compound	space group	method	CBM effective mass [m0]
Rh3Li2NaS6	R-3, no. 148	PBEsol	0.38